r²SCAN+rVV10 predicts that a vacuum-separated ZrO<sub>2</sub> (101) slab containing 8 cation planes and constructed from the non-centrosymmetric orthorhombic structure (space group Pca2_1) (polar axis along c, 1×2 supercell, 1 O²⁻ transferred from the negative to the positive surface per 74 Å²) (remark: not checked against measurements) has a polar displacement in the film's middle as a share of the bulk's (along the bulk's direction) of 114 %, a polar displacement of the cations relative to the anions in the film's middle (in-plane magnitude) of 0.234 Å and a polar displacement of the cations relative to the anions in the film's middle (toward the positive face) of 0.233 Å.
r²SCAN+rVV10 gives a free-standing (010) film of 8 cation layers cut from polar orthorhombic (Pca21) Hf0.5Zr0.5O2 (polar axis c, Hf and Zr in alternate planes, bare) (remark: not checked against measurements) a polar displacement in the film's middle as a share of the bulk's (along the bulk's direction) of 106 %, a polar displacement of the cations relative to the anions in the film's middle (in-plane magnitude) of 0.307 Å and a polar displacement of the cations relative to the anions in the film's middle (out-of-plane magnitude) of 0.000 Å.
r²SCAN+rVV10 predicts that a free-standing (001) film of 6 cation layers cut from polar orthorhombic (Pca21) HfO2 (polar axis c, at +3% biaxial strain, with 1 × (OH⁻ added on the positive face and H⁺ added on the negative face) per 28 Å² cell) (remark: not checked against measurements) has a polar displacement in the film's middle as a share of the bulk's (along the bulk's direction) of 123 %, a polar displacement of the cations relative to the anions in the film's middle (in-plane magnitude) of 0.014 Å and a polar displacement of the cations relative to the anions in the film's middle (toward the positive face) of 0.313 Å.
r²SCAN+rVV10 gives a wurtzite ZnO (11-20) slab model (space group P63mc, 10 cation layers, no substrate) (adsorbate density 1 HF/29 Å² on each face) (remark: not checked against measurements) a polar displacement in the film's middle as a share of the bulk's (along the bulk's direction) of 100 %, a polar displacement of the cations relative to the anions in the film's middle (in-plane magnitude) of 0.624 Å and a polar displacement of the cations relative to the anions in the film's middle (out-of-plane magnitude) of 0.000 Å.
r²SCAN+rVV10 predicts that a free-standing (11-20) film of 10 cation layers cut from wurtzite (P63mc) AlN (with 1 HF taken up on each face per 27 Å² cell) (remark: not checked against measurements) has a polar displacement in the film's middle as a share of the bulk's (along the bulk's direction) of 100 %, a polar displacement of the cations relative to the anions in the film's middle (in-plane magnitude) of 0.588 Å and a polar displacement of the cations relative to the anions in the film's middle (out-of-plane magnitude) of 0.000 Å.